Calculated properties

Hf2N2S (space group P-3m1), missing S atom (v_{S}) | r²SCAN with HSE06 band edges (remark: further charges may be stable) | PL band width W(300 K) for hole capture by the +1 state: 0.41 eV
cubic SrHfO3 (space group Pm-3m), (210) surface, ending in half a plane of SrO over HfO2, from the bulk band edges | DFT (r2SCAN) | ionization potential (IP): 4.78 eV
(101) CuZn2InSe4 surface (space group I-42m), terminated by a half-occupied layer of Cu over Se | DFT (r2SCAN) | vertical relaxation of surface copper (negative towards the centre of the slab): -0.94 angstrom
(11-1) Cu2ZnSiSe3S surface (space group Cm), terminated by a half-occupied layer of Zn over Se, from the bulk band edges | hybrid DFT (HSE06) | conduction band minimum below the vacuum level: 3.64 eV